DFT results

Formula	Symmetry	Theory	Result
YMo2N5	#59	r2SCAN	net magnetic moment μ 0.00 Bohr magnetons per atom
CuZrS2	#156	r2SCAN	ΔH_f -1.19 eV atom⁻¹
FeGa	P4/mmm	r2SCAN	volumetric mass density 7.99 g/cm3; energy above the lowest-energy combination of other phases 89 meV per atom; atomization energy per atom 3.78 eV atom⁻¹; total density of states (TDOS) at E_F 0.37 per eV per atom
Na2CoAlO4	#166	r2SCAN	net magnetic moment μ 0.00 Bohr magnetons per atom